DFT results

formula	case	method	remark	ε∞ (mean)
Al/H co-substituted tetragonal HfO₂ of space group P42/nmc, with Al on 3.12% of cation sites and H on 1.56% of anion sites	stress-free, one quasi-random Hf31AlO63H cell	PBEsol	not checked against measurements; the tetragonal cell is distorted, and is tetragonal only on average	5.07